Computed values

When the gas-phase dissociative ionization e⁻ + TiCpMe → TiCp⁺ + CH3 + 2 e⁻ is calculated with PBE0-D3(BJ)//ωB97X-D3(BJ) (remark: not checked against measurements), the thermochemical threshold at 0 K is 8.41 eV.